Calculated properties

- nickel monosilicide (NiSi) (space group Pnma, #62), added Fe atom, occupying a Ni site after displacing its Ni atom: RPBE on r2SCAN geometries magnetic moment of Fe 0.25 μB
- tungsten carbide (WC) (space group P-6m2, #187), vacancy-mediated migration of Fe, on the W sublattice, in a pair with one W vacancy: RPBE on r2SCAN geometries magnetic moment of Fe (in the lowest state) 0.93 μB
- titanium disilicide (TiSi2) (space group Cmcm, #63), vacancy-mediated migration of Fe, on the Ti site, paired with a V_Ti, axes a < c < b: RPBE on r2SCAN geometries magnetic moment of Fe (at the transition state) 0.42 μB
- niobium diboride (NbB2) (space group P6/mmm, #191), vacancy-mediated migration of Fe, on the Nb sublattice, in a pair with one Nb vacancy: PBEsol on r2SCAN geometries magnetic moment of Fe (at the transition state) 0 μB